DFT results

Formula; Symmetry; Theory; Remark; ΔEf [eV per atom]
NaLiIn2Te2; P-3m1; LDA; doubtful: it includes the strain energy of another functional's geometry; -0.3